{"formula": "potassium palladium sulfide (K2PdS2)", "sg": "Immm", "xc": "DFT (PBEsol)", "G_Hill [GPa]": 19.12, "Young's modulus (Voigt–Reuss–Hill average) [GPa]": 48.99, "Hill-averaged Poisson ratio": 0.281, "polycrystalline P-wave velocity [km s⁻¹]": 4.233, "aggregate shear-wave velocity VS [km s⁻¹]": 2.337}
{"formula": "Cd6ZnS2Se5", "sg": "R3m", "xc": "PET-OMat-S (machine-learned potential)", "G_Hill [GPa]": 17.07, "Young's modulus (Voigt–Reuss–Hill average) [GPa]": 45.76, "elastic tensor component C11 [GPa]": 74.24, "elastic tensor component C12 [GPa]": 35.63, "elastic tensor component C13 [GPa]": 31.97, "elastic tensor component C33 [GPa]": 83.03}
{"formula": "ordered Ba0.5Sr0.5IrRh2In4", "sg": "P2/m", "xc": "DFT (PBEsol)", "ΔEf [eV/atom]": -0.31}
{"formula": "Ta4V6SnSi", "sg": "P-3m1", "xc": "r2SCAN meta-GGA", "V/N [Å³/atom]": 15.3}
{"formula": "ZrSeTe", "sg": "I212121", "case": "uniaxial strain ∥ [010]: +1%, transverse dimensions constant", "xc": "r2SCAN meta-GGA", "calculated Eg [eV]": 1.29}
{"formula": "CaPbGe2O6", "sg": "Fm-3m", "xc": "r2SCAN meta-GGA", "G_Hill [GPa]": 128.5, "Young's modulus (Voigt–Reuss–Hill average) [GPa]": 317.5, "elastic tensor component C11 [GPa]": 329.6, "elastic tensor component C12 [GPa]": 135.1, "elastic tensor component C44 [GPa]": 154.9}
{"formula": "LiAgIn2Se4", "sg": "Fmm2", "xc": "r2SCAN meta-GGA", "V/N [Å³/atom]": 27.0}
{"formula": "LaAg2GeSb", "sg": "P4/nmm", "xc": "r2SCAN meta-GGA", "a-axis lattice constant [Å]": 4.519, "lattice parameter c [Å]": 11.41, "theoretical density [g/cm³]": 7.822, "mean nearest-neighbour distance [Å]": 2.841}